First-principles data

BaCaMnCoO5 [I4/mmm, no. 139], -1% uniaxial strain parallel to [001] | PBEsol (remark: doubtful) | volume: 11.7 Å³/atom
hafnium titanium bismuth antimonide (Hf2Ti2BiSb) [I4mm, no. 107] | PBEsol | density of states within about 0.2 eV of the Fermi level: 0.608 states/eV per atom
Pb4ZnSe4Te [P3m1, no. 156] | GFN1-xTB (tight binding) | volume: 27.0 Å³/atom
Mn4FeAl2O [P-3m1] | GAM | density of states within about 0.2 eV of the Fermi level: 0.658 states/eV per atom | spin polarisation near the Fermi level: -58.89 % | largest spin moment on one atom: 3.897 μB
Y-Sc-Ir compound YSc4Ir5 [P4/mmm, no. 123], +2.4% biaxial strain parallel to (001) | BEEF-vdW | volume: 17.9 Å³/atom
Ta-Ni compound Ta3Ni [Pm-3n, no. 223] | PBEsol | lowest optical phonon at the zone centre (negative if imaginary): 90.81 cm⁻¹
Bi2Si3O9 [P6_3/m, no. 176], -2.4% uniaxial strain parallel to [1-100] | M11 | computed band gap: 10.53 eV
SnPb5SeTe5 [Cm, no. 8] | PET-OMAD-S (machine-learned potential) | formation energy: -0.38 eV/atom
CdAlSbTe [R3m] | r2SCAN | lattice constant a: 4.465 Å | lattice constant c: 22.27 Å | density: 5.037 g/cm³ | mean distance to the nearest neighbour: 2.700 Å
lanthanum niobium oxide (La5Nb2O12) [C2/m, no. 12] | r2SCAN | volume: 15.6 Å³/atom
Pd-Ni-In compound PdNi2In [I-4m2, no. 119] | optB86b-vdW+SOC | density of states within about 0.2 eV of the Fermi level: 1.210 states/eV per atom
FePdSb [P4/nmm], spins up-up-down-down | PBEsol | mean distance to the nearest neighbour: 2.694 Å